Computed values

crystal & space group & case & theory & remark & result \\
\hline
Au$_2$Pd$_9$Zn & P4/mmm, tetragonal & - & DFT (PBEsol) & - & density of states within about 0.4 eV of the Fermi level 1.063 states/eV per atom \\
L12 Fe$_3$Pt & - & Pt-site Zn ($\mathrm{Zn_{Pt}}$), dopant: Zn, 25% & HISS & doubtful: the cells may be in different spin or electronic states, so their differences needn't come from the stated change & density of states within about 0.4 eV of the Fermi level 0.234 states/eV per atom; spin polarisation near the Fermi level -18.68 %; net spin moment of the cell 38.89 μB; largest spin moment on one atom 3.301 μB \\
AgCu$_3$ & R-3m, rhombohedral & Ag-site Li ($\mathrm{Li_{Ag}}$), dopant: Li, 12.5% & r2SCAN+SOC & - & density of states within about 0.4 eV of the Fermi level 0.264 states/eV per atom \\
IrNb$_3$ & Pm-3n, cubic & Ir-site Ga ($\mathrm{Ga_{Ir}}$), dopant: Ga, 25% & HSE06 hybrid DFT & - & density of states within about 0.4 eV of the Fermi level 0.625 states/eV per atom \\
S$_2$Ta & P4$_2$/mnm, tetragonal & - & HISS & - & density of states within about 0.4 eV of the Fermi level 0.362 states/eV per atom \\
Ni$_3$W & I4/mmm, tetragonal & neutral missing Ni atom ($\mathrm{v_{Ni}}$) (site 1 of 2), supercell size: 36 atoms & r2SCAN+rVV10 & - & density of states within about 0.4 eV of the Fermi level 0.648 states/eV per atom \\
CuNiZr$_4$ & I422, tetragonal & Zr-site Nb ($\mathrm{Nb_{Zr}}$), 1 out of 16 & r2SCAN meta-GGA & - & density of states within about 0.4 eV of the Fermi level 1.090 states/eV per atom \\
AgPt$_9$Ta$_2$ & P4/mmm, tetragonal & - & revTPSS & - & density of states within about 0.4 eV of the Fermi level 0.426 states/eV per atom \\
CdGa$_2$InZn$_2$ & P4mm, tetragonal & - & HSE06 hybrid DFT & - & density of states within about 0.4 eV of the Fermi level 0.320 states/eV per atom \\
Heusler Co$_2$FeSi & - & Fe-site Pt ($\mathrm{Pt_{Fe}}$), dopant: Pt, 12.5% & DFT-LDA & - & density of states within about 0.4 eV of the Fermi level 1.144 states/eV per atom; spin polarisation near the Fermi level -61.50 %; net spin moment of the cell 35.99 μB; largest spin moment on one atom 2.578 μB \\
P$_2$TiW & P-3m1, trigonal & - & BEEF-vdW & - & density of states within about 0.4 eV of the Fermi level 0.470 states/eV per atom \\
S$_3$Sc$_4$Se & P6$_3$/mmc, hexagonal & neutral missing S atom ($\mathrm{v_{S}}$) (site 2 of 2), supercell size: 48 atoms & r2SCAN+SOC & - & density of states within about 0.4 eV of the Fermi level 0.482 states/eV per atom \\
NiAg7 & Fm-3m & Cd substituting for Ag (next to 12 Ag), 1 in 28 & HSE06 hybrid DFT & - & density of states within about 0.4 eV of the Fermi level 0.253 states/eV per atom \\
Mo2CrMn3 & R-3m & - & r2SCAN meta-GGA & - & density of states within about 0.4 eV of the Fermi level 1.246 states/eV per atom \\
Cu$_3$Pd$_2$ & C2/m, monoclinic & - & HSE12s & - & density of states within about 0.4 eV of the Fermi level 0.201 states/eV per atom \\
Ta$_4$Ti$_4$W$_3$ & C2/m, monoclinic & - & DFT (PBEsol) & - & density of states within about 0.4 eV of the Fermi level 1.137 states/eV per atom \\